compound  space group  system  method  result
Hf3Si  P4_2/n  ion: He, by: interstitial, directions: 1  a learned potential (on structures that it relaxed and DFT didn't)  helium interstitial migration energy along the most favorable pathway (machine-learning potential) 0.17 eV
Sb2Se2S  R-3m  -  derived from HSE06, and from the study of doping limits (r2SCAN+rVV10, against HSE06's band edges)  separation of the n-type and p-type Fermi-level pinning energies 0.70 eV